PBEsol gives the Co-Cu compound CoCu3 in R-3m, rhombohedral (-4.5% biaxial strain in the (11-20) plane) a calculated band gap of 0.00 eV.